Simulation summary

TASK run on Ga vacancy near the Al₂O₃/In₀.₅Ga₀.₅As(001) (As-terminated) interface, 8.3 Å into the In₀.₅Ga₀.₅As from interface 1, the upper As-terminated (001) face of In₀.₅Ga₀.₅As against Al₂O₃, site bonded to 4 As (remark: one site in one model; the defect moves or rebonds away from this site; not converged with the cell's size; the same calculation in HSE06 missed its lab check) finished: (+1/-3) charge transition level above the VBM of In₀.₅Ga₀.₅As = 0.45 eV